First-principles data

We ran LAK on r2SCAN geometries on an In atom (bonded to 4 O; to 5 O without the defect; 1.69 Å from the defect) at an O vacancy (charge +2; the missing O was bonded to 1 In, 1 Ga and 1 Zn; nearest metals In at 1.7 Å, Zn at 2.1 Å, Zn at 3.0 Å, Ga at 3.1 Å and Ga at 3.4 Å) in InGaZnO4 in the amorphous state (remark: such values missed their lab check, which had only other elements; a learned potential made the glass; includes a lasting rearrangement of the glass) and found that its ¹¹⁵In quadrupolar coupling constant C_Q is -318 MHz.